| Crystal | Symmetry | Method | ε$_2$^inter(0.5 eV) | ε$_2$^inter(0.75 eV) | ε$_2$^inter(1 eV) | ε$_2$^inter(1.25 eV) | ε$_2$^inter(1.5 eV) | ε$_2$^inter(2 eV) |
|---|---|---|---|---|---|---|---|---|
| cubic HfZr$_3$CN$_3$ | Pm$\bar{3}$m, No. 221 | r2SCAN | 78 | 17 | 5.8 | 3.3 | 3.0 | 1.9 |
| cubic Ac | Fm$\bar{3}$m, No. 225 | r2SCAN | 38 | 59 | 53 | 43 | 24 | 15 |